First-principles data

* GeS2 [Fdd2], -1.6% uniaxial strain along [010]: DFT-PBEsol frequency of the lowest Γ-point optical mode (negative values denote imaginary frequencies) 28.33 cm⁻¹